First-principles data

1. solid Zn(C14H28N3OS)2 (C14H28N3OS has SMILES CC(C)N(C(=O)N=C([S-])N(C(C)C)C(C)C)C(C)C), molecular crystal, space group P21, 2 formula units per primitive cell: r2SCAN-D4//rev-vdW-DF2 (remark: the same calculation in rev-vdW-DF2 missed its lab check on differences between like compounds) static sublimation energy (no vibrations) 159.0 kJ/mol, sublimation enthalpy at 298 K 156.2 kJ/mol, D4 dispersion part of the static sublimation energy 115.4 kJ/mol
2. solid Al(iPr-guan)2(NMe2), molecular crystal, space group C2/c, 2 formula units per primitive cell: rev-vdW-DF2 (remark: this method missed its lab check on differences between like compounds; this functional's sublimation energies depend on the pseudopotentials) static sublimation energy (no vibrations) 136.1 kJ/mol, sublimation enthalpy at 298 K (estimated as the static energy minus 2RT) 131.1 kJ/mol, energy to separate the crystal into unrelaxed molecules 144.5 kJ/mol, energy change of a free molecule on relaxing from its shape in the crystal -8.5 kJ/mol
3. vaporization of solid InBr3 according to 2 InBr3(s) → In2Br6(g), layered structure, space group C2/m, 2 formula units per primitive cell: PBE0-D4//rev-vdW-DF2 (remark: the same calculation in rev-vdW-DF2 missed its lab check on differences between like compounds; the volume may be wrong, to judge by measurements) static sublimation energy (no vibrations) 185.8 kJ/mol, sublimation enthalpy at 298 K 181.1 kJ/mol
4. solid Cu(C5H2F7N2)2 (C5H2F7N2 has SMILES N=C(C(F)=C([NH-])C(F)(F)F)C(F)(F)F), molecular crystal, space group P21/c, 4 formula units per primitive cell: r2SCAN-D4//rev-vdW-DF2 (remark: the same calculation in rev-vdW-DF2 missed its lab check on differences between like compounds) static sublimation energy (no vibrations) 122.8 kJ/mol, sublimation enthalpy at 298 K (estimated as the static energy minus 2RT) 117.9 kJ/mol, D4 dispersion part of the static sublimation energy 70.3 kJ/mol
5. the sublimation Mo2Cl10(s) → Mo2Cl10(g), molecular crystal, space group P-1, 1 formula unit per primitive cell: rev-vdW-DF2 (remark: this method missed its lab check on differences between like compounds; the crystal has an imaginary mode; the crystal's electronic state is unsure; this functional's sublimation energies depend on the pseudopotentials) static sublimation energy (no vibrations) 143.1 kJ/mol, sublimation enthalpy at 298 K 138.5 kJ/mol, energy to separate the crystal into unrelaxed molecules 145.7 kJ/mol, energy change of a free molecule on relaxing from its shape in the crystal -2.7 kJ/mol
6. sublimation Zn2(C7H12NS2)4(s) → Zn2(C7H12NS2)4(g) (C7H12NS2 has SMILES S=C([S-])N1CCCCCC1), molecular crystal, space group P21/c, 2 formula units per primitive cell: r2SCAN-D4//rev-vdW-DF2 (remark: the same calculation in rev-vdW-DF2 missed its lab check on differences between like compounds) static sublimation energy (no vibrations) 259.8 kJ/mol, sublimation enthalpy at 298 K (estimated as the static energy minus 2RT) 254.9 kJ/mol, D4 dispersion part of the static sublimation energy 160.4 kJ/mol
7. sublimation Zn2(C10H14NO)2(Et)2(s) → Zn2(C10H14NO)2(Et)2(g) (C10H14NO has SMILES Cc1cccc(CC(C)(C)[O-])n1), molecular crystal, space group P1, 1 formula unit per primitive cell: r2SCAN-D4//rev-vdW-DF2 (remark: the same calculation in rev-vdW-DF2 missed its lab check on differences between like compounds) static sublimation energy (no vibrations) 155.1 kJ/mol, sublimation enthalpy at 298 K (estimated as the static energy minus 2RT) 150.1 kJ/mol, D4 dispersion part of the static sublimation energy 101.4 kJ/mol
8. solid Mo(C5H4tBu)2(Se2), molecular crystal, space group P21/c, 4 formula units per primitive cell: rev-vdW-DF2 (remark: this method missed its lab check on differences between like compounds; this functional's sublimation energies depend on the pseudopotentials) static sublimation energy (no vibrations) 147.0 kJ/mol, sublimation enthalpy at 298 K (estimated as the static energy minus 2RT) 142.0 kJ/mol, energy to separate the crystal into unrelaxed molecules 150.7 kJ/mol, energy change of a free molecule on relaxing from its shape in the crystal -3.7 kJ/mol
9. solid Ru(C9H12)(acac)2 (C9H12 has SMILES C1=CC2CC=CC(C1)C2), molecular crystal, space group P-1, 2 formula units per primitive cell: rev-vdW-DF2 (remark: this method missed its lab check on differences between like compounds; this functional's sublimation energies depend on the pseudopotentials) static sublimation energy (no vibrations) 136.9 kJ/mol, sublimation enthalpy at 298 K (estimated as the static energy minus 2RT) 132.0 kJ/mol, energy to separate the crystal into unrelaxed molecules 141.9 kJ/mol, energy change of a free molecule on relaxing from its shape in the crystal -5.0 kJ/mol
10. solid V(acac)2O, molecular crystal, space group P-1, 2 formula units per primitive cell: r2SCAN-D4//rev-vdW-DF2 (remark: the same calculation in rev-vdW-DF2 missed its lab check on differences between like compounds) static sublimation energy (no vibrations) 138.7 kJ/mol, sublimation enthalpy at 298 K 133.4 kJ/mol, D4 dispersion part of the static sublimation energy 65.2 kJ/mol
11. solid Ti(C5Me5)(C5H7N2)Cl2 (C5H7N2 has SMILES Cc1cc(C)[n-]n1), molecular crystal, space group P-1, 2 formula units per primitive cell: rev-vdW-DF2 (remark: this method missed its lab check on differences between like compounds; this functional's sublimation energies depend on the pseudopotentials) static sublimation energy (no vibrations) 136.2 kJ/mol, sublimation enthalpy at 298 K (estimated as the static energy minus 2RT) 131.3 kJ/mol, energy to separate the crystal into unrelaxed molecules 142.2 kJ/mol, energy change of a free molecule on relaxing from its shape in the crystal -5.9 kJ/mol
12. solid Ti(C5Me5)2(OtBu), molecular crystal, space group P21/c, 4 formula units per primitive cell: r2SCAN-D4//rev-vdW-DF2 (remark: the same calculation in rev-vdW-DF2 missed its lab check on differences between like compounds) static sublimation energy (no vibrations) 108.5 kJ/mol, sublimation enthalpy at 298 K (estimated as the static energy minus 2RT) 103.6 kJ/mol, D4 dispersion part of the static sublimation energy 80.0 kJ/mol
13. solid Ta(C2H6Te)Cl5 (C2H6Te has SMILES C[Te]C), molecular crystal, space group Cmc21, 2 formula units per primitive cell: rev-vdW-DF2 (remark: this method missed its lab check on differences between like compounds; this functional's sublimation energies depend on the pseudopotentials) static sublimation energy (no vibrations) 108.2 kJ/mol, sublimation enthalpy at 298 K 103.3 kJ/mol, energy to separate the crystal into unrelaxed molecules 111.0 kJ/mol, energy change of a free molecule on relaxing from its shape in the crystal -2.8 kJ/mol
14. the sublimation 1/3 Sn3(Me)6S3(s) → SnC2H6S(g), molecular crystal, space group P43212, 4 formula units per primitive cell: rev-vdW-DF2 (remark: this method missed its lab check on differences between like compounds; this functional's sublimation energies depend on the pseudopotentials) static sublimation energy (no vibrations) 206.2 kJ/mol, sublimation enthalpy at 298 K (estimated as the static energy minus 2RT) 201.2 kJ/mol
15. solid Sn(C5H11)2Cl2 (C5H11 has SMILES [CH2-]CCCC), molecular crystal, space group P212121, 4 formula units per primitive cell, an ordered model of a disordered crystal: r2SCAN-D4//rev-vdW-DF2 (remark: the same calculation in rev-vdW-DF2 missed its lab check on differences between like compounds) static sublimation energy (no vibrations) 110.9 kJ/mol, sublimation enthalpy at 298 K (estimated as the static energy minus 2RT) 106.0 kJ/mol, D4 dispersion part of the static sublimation energy 59.8 kJ/mol
16. vaporization of 1/2 Al2I6(s) as AlI3(g), molecular crystal, space group P21/c, 2 formula units per primitive cell: r2SCAN+rVV10//rev-vdW-DF2 (remark: the same calculation in rev-vdW-DF2 missed its lab check on differences between like compounds) static sublimation energy (no vibrations) 109.7 kJ/mol, sublimation enthalpy at 298 K 104.9 kJ/mol